Simulation summary

Mg and Sn co-doped wurtzite GaN (16.7% and 16.7% of cation sites, respectively) (0 GPa, Ga$_{32}$Mg$_8$Sn$_8$N$_{48}$ quasirandom supercell, single configuration, one polar domain) was studied in HSE06 hybrid DFT (remark: the same calculation in r2SCAN+rVV10 missed its lab check), where its piezoelectric constant d33 equals 4.5 pm/V, its piezoelectric constant d31 equals -2.1 pm/V, its piezoelectric constant d15 equals -3.9 pm/V and its piezoelectric constant d33,f of a clamped film (along c) equals 3.29 pm/V.

Within r2SCAN with HSE06 band edges, In on Mg's site in MgZn3Se4 [P-43m] (an ordered alloy, with the pure elements as reservoirs) (remark: not checked against measurements) is found to have a formation energy with Fermi level in mid gap of 1.41 eV and a most stable charge with Fermi level in mid gap of 1 e.

Within LAK on r2SCAN geometries, an In atom (bonded to 6 O; 3.29 Å from the defect) at interstitial H (charge -1; as H on metal; nearest metals Zn at 1.7 Å, In at 2.0 Å, Zn at 2.5 Å, In at 3.1 Å and In at 3.3 Å) in In-Zn-O in the amorphous phase (In:Zn at. ratio 2:1) (remark: such values missed their lab check, which had only other elements; a learned potential made the glass; usually not the lowest form at this charge; includes a lasting rearrangement of the glass) is found to have a quadrupole coupling C_Q of ¹¹⁵In of -329 MHz.

BAs (F-43m) at 3.12% Zn occupancy of the B site (1.1×10²¹ Zn atoms per cm³) (periodically repeated neutral dopants, lattice constants fixed at the undoped r2SCAN values, no SOC) was studied in TASK on r2SCAN geometries (remark: not checked against measurements), where its band velocity relative to the undoped band's (corrected for the array's band folding, at the Fermi surface) equals 0.95, its spectral weight kept by the unfolded band (at the Fermi surface) equals 77 %, its share of the band on Zn (at the Fermi surface) equals 6.6 % and its share of the band on the replaced atom before doping (at the Fermi surface) equals 1.3 %.

Fe substituting for W in WSi$_2$ [#139] was studied in r2SCAN meta-GGA, where its Bader charge of Fe equals 0.13 e, its magnetic moment of Fe equals 1.88 μB, its relaxation volume equals -3.1 Å³, its shortest Fe-Si distance equals 2.57 Å and its shortest Fe-W distance equals 3.22 Å.

The etch step (*O)SiF3 + HF(g) + H2O(g) → *OH + H2O(g) + SiF4(g) (HF breaking the last Si-O back bond, with H2O as the proton's relay; once the site has reacted with 2 HF) on α-quartz SiO$_2$(10-10) with 7.6 vicinal silanols per 100 Å² (computational cell spanning 1.31 nm² in the surface plane) was studied in r2SCAN+rVV10 (remark: this method missed its lab check on barriers; a higher saddle may lie on the way; a lower path may exist; the saddle covers only a later part of the step), where its activation barrier (from the adsorbed state) equals 1.25 eV and its transition-state energy (relative to the separated reactants) equals -0.14 eV.

Within PBEsol on r2SCAN geometries, vacancy-assisted Rh migration in Nb$_2$N [#162] (substitutional on the Nb site, paired with V_Nb) (remark: the same calculation in r2SCAN missed its lab check) is found to have an activation energy of diffusion at a fixed vacancy concentration of 2.53 eV.

Within r2SCAN on r2SCAN+rVV10 geometries, one Ar atom in amorphous MgSiO3 (at one cell's bottleneck, in a ring of 2 Mg, 4 Si and 6 O atoms, centred 1.75 Å from the nearest atom of the undisturbed glass, closest contact Ar to O 2.41 Å) (remark: not checked against measurements; a learned potential made the glass) is found to have a barrier to permeation (highest point of the easiest path through the glass, relative to the free gas) of 3.67 eV and a barrier to diffusion (highest point of the easiest path through the glass, relative to the lowest site) of 2.70 eV.

Within HISS, a La–vacancy defect pair (La$_{Al}$–v$_{O}$) in alpha-Al$_2$O$_3$ [#167] (net spin moment: 1 μB for charge -1, 0 μB for charge -2) (remark: the spin is unsure; this method missed its lab check) is found to have a transition level above valence band (-1/-2) of 8.72 eV and a transition level below conduction band (-1/-2) of 0.73 eV.

The band of the symmetric Hf-O stretch of O bonded to Hf and Si (mixed with the Si-O stretch of O bonded to Hf and Si; one mode per cell) at the reacting site after the step O-H* + O-HfCl3* → (O)2HfCl2* + HCl (earlier: HfCl4 binds at O-H and loses Cl as HCl) on Si(100)-(2×1), with one OH and one H on each dimer, and every OH on the same side of the row (1.2 nm² cell) was studied in GGA-PBEsol (remark: not checked against measurements; the product may have lower forms; rough, from few k-points), where its infrared intensity (per cell, summed over both in-plane directions) equals 30 km/mol.

An O atom (bonded to 1 In and 2 Ga; 3.82 Å from the defect) at an O vacancy holding one H (charge +1; as H on metal; the missing O was bonded to 1 In, 1 Ga and 1 Zn; nearest metals Ga at 1.7 Å, In at 2.0 Å, Zn at 3.2 Å, Ga at 3.2 Å and In at 3.7 Å) in a-In–Ga–Zn–O with cation ratio In:Ga:Zn = 3:2:1 was studied in HSE06 on r2SCAN geometries (remark: such values missed their lab check; a learned potential made the glass; includes a lasting rearrangement of the glass), where its quadrupole coupling C_Q of ¹⁷O equals 5.84 MHz.

As-vacancy defect near the interface between Al$_2$O$_3$ and In$_{0.5}$Ga$_{0.5}$As(110) (interface 1 (Al$_2$O$_3$ on the upper (110) face of In$_{0.5}$Ga$_{0.5}$As), 7.1 Å into In$_{0.5}$Ga$_{0.5}$As, bonded to 2 Ga + 2 In) was studied in HISS (remark: one site in one model; shallow levels aren't counted), where its stable charge with the Fermi level at the VBM of In0.5Ga0.5As equals 1 e and its stable charge with the Fermi level at the CBM of In0.5Ga0.5As equals -1 e.